Calculated properties

- monoclinic ordered Ge0.75Sn0.25(010) surface in #11, slab thickness 6.2 Å, H-passivated: DFT-PBEsol computed lowest direct band-gap energy E_dir 1.833 eV